When the etch step (*O)2SiF2 + PF5(g) → (*O)SiF3 + *OPF4 (PF5 breaking the Si-O back bond) on hydroxylated α-quartz SiO2(0001) (9.7 geminal silanols/nm²) (1.44 nm² cell) is calculated with r²SCAN+rVV10, the zero-point correction to the activation barrier (from the adsorbed state) is 0.02 eV, the zero-point correction to the transition-state energy (relative to the separated reactants) is 0.03 eV, the zero-point correction to the adsorption energy before reaction is 0.02 eV and the zero-point correction to the reaction energy (from the separated reactants to the product) is 0.04 eV. When the reaction SiCl2(g) + Cl* → SiCl3* (insertion in a surface bond) at a surface Si atom on Cl-covered Si(111) (1.15 nm² cell) is calculated with r²SCAN+rVV10, the zero-point correction to the activation barrier (from the adsorbed state) is 0.01 eV, the zero-point correction to the transition-state energy (relative to the separated reactants) is 0.02 eV, the zero-point correction to the adsorption energy before reaction is 0.01 eV and the zero-point correction to the reaction energy (from the separated reactants to the product) is 0.06 eV. When the etch step *RuO + *F → RuOF(g) (the Ru is an adatom, and takes F from the terrace) on Ru(0001) with 4.0×10¹⁴ cm⁻² F adsorbed on the terrace (1.01 nm² cell) is calculated with r²SCAN+rVV10 (remark: a structure isn't fully relaxed), the zero-point correction to the activation barrier is -0.02 eV. When the reaction N-Si(SiCl3)Cl2* + H → N-Si(SiCl3)Cl* + HCl (ligand's removal by a hydrogen atom; following N-H* + Si2Cl6 → N-Si(SiCl3)Cl2* + HCl; the grafted Si is bonded to one NH of the surface; SiCl3 = trichlorosilyl) on β-Si3N4(0001) with 6.0 NH2 and 6.0 NH per nm² (1.50 nm² cell) is calculated with r²SCAN+rVV10, the zero-point correction to the activation barrier (from the adsorbed state) is 0.02 eV, the zero-point correction to the transition-state energy (relative to the separated reactants) is 0.06 eV, the zero-point correction to the adsorption energy before reaction is 0.04 eV and the zero-point correction to the reaction energy (from the separated reactants to the separated products) is 0.13 eV. We ran r²SCAN+rVV10 on the etch step (*Si)2(*SiCl)GeCl → the surface without it + GeCl2(g) (GeCl2 leaving, with its neighbour's Cl) on Si0.5Ge0.5(100)-(2×1) surface, each dimer atom capped by one Cl (at a site where one Ge atom starts bonded to Cl at 2.16, Si at 2.40, Si at 2.41, Si at 2.46 Å, 1.22 nm² cell) (remark: one random arrangement of the alloy; other bonds change too; the saddle covers only part of the step; the saddle may be that of another motion) and found that its zero-point correction to the activation barrier is -0.08 eV. When the etch step (*Ge)2(*GeH)GeH + HF(g) → (*Ge)2GeHF + *GeH2 (HF breaking the Ge-Ge dimer bond) on Ge(100)-(2×1):H with one H per dimer atom (1.28 nm² cell) is calculated with r²SCAN+rVV10, the zero-point correction to the activation barrier (from the adsorbed state) is -0.04 eV, the zero-point correction to the transition-state energy (relative to the separated reactants) is -0.01 eV, the zero-point correction to the adsorption energy before reaction is 0.04 eV and the zero-point correction to the reaction energy (from the separated reactants to the product) is 0.01 eV. When the reaction Cl* + H* → HCl(g) (recombinative desorption) at two neighbouring top atoms (C-Cl and C-H) on 4H-SiC(000-1), otherwise H-terminated (0.98 nm² cell) is calculated with r²SCAN+rVV10 (remark: its electronic state is in doubt; the saddle may be that of another motion), the zero-point correction to the activation barrier is -0.15 eV. When the reaction O-H* + MoO2Cl2 → O-MoO2Cl* + HCl (first ligand exchange) on hydroxylated β-Ga2O3(010), with 5.8 terminal OH and 5.8 bridging OH per nm² (1.37 nm² cell) is calculated with r²SCAN+rVV10, the zero-point correction to the activation barrier (from the adsorbed state) is -0.11 eV, the zero-point correction to the transition-state energy (relative to the separated reactants) is -0.09 eV, the zero-point correction to the adsorption energy before reaction is 0.02 eV and the zero-point correction to the reaction energy (from the separated reactants to the separated products) is -0.11 eV. When the reaction C5H5* → C5H4* + H* (ligand's decomposition on a metal; following CpH → C5H5* + H) on bare Mo(110) surface (1.12 nm² cell) is calculated with r²SCAN+rVV10, the zero-point correction to the activation barrier is -0.15 eV and the zero-point correction to the reaction energy is -0.10 eV.